Simulation summary

r2SCAN run on Ga dangling bond (backed by three As) with added OH near the interface of HfO2 on GaAs(110), 0.9 Å deep in GaAs from interface 2, the bottom (110) face of GaAs in contact with HfO₂ (remark: one site in one model; shallow levels aren't counted; a lower structure may be missing; the passivant also bonds to other atoms) finished: q (E_VBM ≤ EF ≤ E_CBM, GaAs) = 0.00 e